DFT results

1. tetragonal BaGaAlS₄ (space group P4/nbm), at 600 K: r2SCAN+rVV10 frequency at 50% cumulative lattice thermal conductivity for 100 nm grains 80 cm-1, frequency at 90% cumulative lattice thermal conductivity for 100 nm grains 208 cm-1